DFT results

Within PET-OMat-S (machine-learned potential), CGe2Si11 in #44 is found to have a shear modulus (Hill average) of 60.45 GPa, a Young's modulus (Hill average) of 148.1 GPa, a Poisson's ratio (Hill average) of 0.225, a Vickers hardness (empirical estimate) of 9.127 GPa, a longitudinal speed of sound in a polycrystal of 7.671 km/s and a transverse speed of sound in a polycrystal of 4.571 km/s.
Within PET-OMat-S (machine-learned potential), Cs2MgSi in #63 is found to have a shear modulus (Hill average) of 5.56 GPa, a Young's modulus (Hill average) of 14.11 GPa, a Poisson's ratio (Hill average) of 0.268, a longitudinal speed of sound in a polycrystal of 2.389 km/s, a transverse speed of sound in a polycrystal of 1.344 km/s and an elastic Debye temperature of 127.2 K.
NbAs2 in C2/m (-2% biaxial strain in the (100) plane) was studied in r2SCAN, where its energy relative to the unstrained cell equals 13.07 meV/atom and its mean in-plane stress, positive in tension equals -5.807 GPa.
ZnTaNi2 in P4/mmm was studied in optB86b-vdW (remark: doubtful), where its mean Fermi velocity equals 4.099 10⁵ m/s.